First-principles data

Q: What does r2SCAN+rVV10 give for Y6RhTe2 in P-62m?
A: The J_s is 0.043 T and the spin polarisation P(E_F) is -11 %.